compound	space group	system	method	result
intermetallic HfZrAl	P63/mmc, hexagonal	-	LDA	density of states within about 0.2 eV of the Fermi level 0.929 states/eV per atom
intermetallic PdNiAu6	I4/mmm, tetragonal	ε_biax = +2% in the (001) plane, all other strains zero	vdW-DF3-opt1	density of states within about 0.2 eV of the Fermi level 0.489 states/eV per atom
Pd6NiBi	P4/mmm	+1% uniaxial strain along [001]	HSE06	density of states within about 0.2 eV of the Fermi level 0.409 states/eV per atom; spin polarisation near the Fermi level -32.13 %; largest spin moment on one atom 1.541 μB
intermetallic WCo3	P-6m2, hexagonal	-	MVS	density of states within about 0.2 eV of the Fermi level 0.900 states/eV per atom; mean Fermi velocity 3.150 10⁵ m/s; spin polarisation near the Fermi level -51.42 %; largest spin moment on one atom 1.925 μB
Cd4SnTe5 (cadmium tin telluride)	R-3m, rhombohedral	-	LDA	density of states within about 0.2 eV of the Fermi level 0.224 states/eV per atom
ZrMoSe4	P2/m	-	rev-vdW-DF2	density of states within about 0.2 eV of the Fermi level 0.624 states/eV per atom
CaNiSi2	P63/mmc	-	r2SCAN	density of states within about 0.2 eV of the Fermi level 0.293 states/eV per atom
intermetallic ZrPd5Ga	P4/mmm, tetragonal	uniaxially strained by -2% along [001]	r2SCAN	density of states within about 0.2 eV of the Fermi level 0.162 states/eV per atom; uniaxial stress, positive in tension -2.631 GPa
Ni2In-type MnFeGe	P63/mmc	+3% uniaxial strain along [1-100]	PBEsol	density of states within about 0.2 eV of the Fermi level 0.764 states/eV per atom; spin polarisation near the Fermi level 1.20 %; largest spin moment on one atom 2.213 μB; energy relative to the unstrained cell 6.075 meV/atom; uniaxial stress, positive in tension 5.072 GPa
MnP-type VS	-	+1.6% axial strain along [100] at fixed cross-section	SCAN+rVV10	density of states within about 0.2 eV of the Fermi level 0.892 states/eV per atom
intermetallic CrRu2Ir6	C2/m, monoclinic	-	r2SCAN	density of states within about 0.2 eV of the Fermi level 0.864 states/eV per atom
YB6 (yttrium boride)	Pm-3m, cubic	-	PBEsol+SOC	density of states within about 0.2 eV of the Fermi level 0.122 states/eV per atom
Pd7Al	Fm-3m	-	r2SCAN+D3(BJ)	density of states within about 0.2 eV of the Fermi level 1.243 states/eV per atom
Sr2TiIrO6 (strontium titanium iridium oxide)	C2/m, monoclinic	-	r2SCAN+D3(BJ)	density of states within about 0.2 eV of the Fermi level 0.438 states/eV per atom
Co2HfSi2 (cobalt hafnium silicide)	I4/mmm, tetragonal	+3% axial strain along [110] at fixed cross-section	MVS	density of states within about 0.2 eV of the Fermi level 0.621 states/eV per atom
TaRh2Al	P4/mmm	-3% uniaxial strain along [110]	optB88-vdW	density of states within about 0.2 eV of the Fermi level 0.495 states/eV per atom; mean Fermi velocity 6.056 10⁵ m/s
SrAuAl2Ge	I4mm	at 0.5 GPa	r2SCAN	density of states within about 0.2 eV of the Fermi level 0.237 states/eV per atom
PtNi3Si2 (platinum nickel silicide)	P-6m2, hexagonal	-	SCAN	density of states within about 0.2 eV of the Fermi level 0.536 states/eV per atom
D022 NbPd3	I4/mmm, tetragonal	biaxial ε_∥ = +3%, (110) plane	PBEsol	density of states within about 0.2 eV of the Fermi level 0.488 states/eV per atom; mean Fermi velocity 4.442 10⁵ m/s; energy relative to the unstrained cell 32.01 meV/atom; mean in-plane stress, positive in tension 11.28 GPa
Ca2Fe2Pb2C	C2/m	-3% biaxial strain in the (001) plane	PBEsol	density of states within about 0.2 eV of the Fermi level 0.589 states/eV per atom; energy relative to the unstrained cell 10.83 meV/atom; mean in-plane stress, positive in tension -2.824 GPa
Ba3BiAs4 (barium bismuth arsenide)	Immm, orthorhombic	uniaxially strained by +0.75% along [001]	r2SCAN	density of states within about 0.2 eV of the Fermi level 0.316 states/eV per atom; energy relative to the unstrained cell 0.230 meV/atom; uniaxial stress, positive in tension 0.350 GPa
SrCu4Sb4 (strontium copper antimonide)	I4/m, tetragonal	at the lattice parameters of SrAu4Sb4	PBEsol	density of states within about 0.2 eV of the Fermi level 0.413 states/eV per atom
intermetallic RhNiZnGa	F-43m, cubic	biaxial ε_∥ = +3.6%, (110) plane	PBEsol	density of states within about 0.2 eV of the Fermi level 0.448 states/eV per atom; mean Fermi velocity 4.988 10⁵ m/s; energy relative to the unstrained cell 23.22 meV/atom; mean in-plane stress, positive in tension 7.813 GPa
ZrTi3Si3Ge	Pm, monoclinic	[100]–[010] shear strain: +3.6%	HSEsol	density of states within about 0.2 eV of the Fermi level 0.254 states/eV per atom
intermetallic Ba2Ni2Al	Immm, orthorhombic	at the lattice parameters of Ca2Ni2Al	LDA	density of states within about 0.2 eV of the Fermi level 0.687 states/eV per atom
CoAg	P4/nmm	-	HISS	density of states within about 0.2 eV of the Fermi level 0.322 states/eV per atom; spin polarisation near the Fermi level -39.28 %; largest spin moment on one atom 2.059 μB
bcc In	-	-	SCAN	density of states within about 0.2 eV of the Fermi level 0.434 states/eV per atom; mean Fermi velocity 15.74 10⁵ m/s
Ca2MgHgAs4 (calcium magnesium mercury arsenide)	I-4m2, tetragonal	-	mBEEF	density of states within about 0.2 eV of the Fermi level 0.115 states/eV per atom
Sc2IrCoGa4	Amm2	+1% biaxial strain in the (001) plane	r2SCAN	density of states within about 0.2 eV of the Fermi level 0.619 states/eV per atom; energy relative to the unstrained cell 2.010 meV/atom; mean in-plane stress, positive in tension 2.225 GPa
Co4CuIn	F-43m	spins parallel	PBEsol	density of states within about 0.2 eV of the Fermi level 1.321 states/eV per atom; spin polarisation near the Fermi level -68.73 %; largest spin moment on one atom 1.570 μB
intermetallic Mn2Al3Ga3	Cmm2, orthorhombic	-	r2SCAN	density of states within about 0.2 eV of the Fermi level 0.384 states/eV per atom; spin polarisation near the Fermi level 33.31 %; largest spin moment on one atom 2.450 μB
Cu3Au-type VPt3	-	-	LDA	density of states within about 0.2 eV of the Fermi level 1.067 states/eV per atom; mean Fermi velocity 2.508 10⁵ m/s; spin polarisation near the Fermi level 73.31 %; shear modulus (Hill average) 128.5 GPa; Young's modulus (Hill average) 336.4 GPa; elastic constant C11 414.9 GPa